DFT results

* monoclinic Mg<sub>3</sub>Cd<sub>5</sub>S<sub>6</sub>Se<sub>2</sub> in Cm, neutral sulfur vacancy (site 3 of 6), vs. pure elements, 32 atoms/cell: rev-vdW-DF2 (remark: doubtful: it includes the strain energy of another functional's geometry) E<sub>f</sub> 2.70 eV
* Ti2WIn in P4/mmm, neutral In vacancy, 32-atom cell, from the pure elements: DFT (PBEsol) E<sub>f</sub> 2.69 eV
* trigonal GaAl<sub>5</sub>P<sub>4</sub>As<sub>2</sub> in P3m1, neutral phosphorus vacancy (site 4 of 4), vs. pure elements, 36 atoms/cell: r²SCAN+D4 (remark: doubtful: it includes the strain energy of another functional's geometry) E<sub>f</sub> 4.76 eV
* monoclinic calcium yttrium sulfide (Ca<sub>2</sub>Y<sub>3</sub>S<sub>6</sub>) in C2/m, neutral calcium vacancy, vs. pure elements, 33 atoms/cell: SG4 (remark: doubtful: it includes the strain energy of another functional's geometry) E<sub>f</sub> 2.54 eV
* tetragonal hafnium zirconium carbide (HfZr<sub>4</sub>C<sub>4</sub>) in I4/m, neutral zirconium vacancy, vs. pure elements, 36 atoms/cell: HSE06 hybrid DFT (remark: doubtful: it includes the strain energy of another functional's geometry) E<sub>f</sub> 7.44 eV
* trigonal Y-Zr-Ir compound YZrIr in P31m, neutral iridium self-interstitial, vs. pure elements, 27 atoms/cell: PET-OMAD-S (machine-learned potential) E<sub>f</sub> 1.08 eV
* orthorhombic tantalum tungsten carbide (Ta<sub>2</sub>W<sub>3</sub>C<sub>5</sub>) in Amm2, neutral tantalum vacancy, vs. pure elements, 30 atoms/cell: r2SCAN meta-GGA E<sub>f</sub> 5.37 eV
* C1 Mo1 N4 Nb4 in P3m1, No. 156, neutral Nb vacancy (site 1 of 4), pure-element reservoirs, 40-atom supercell: r2SCAN meta-GGA E<sub>f</sub> 4.14 eV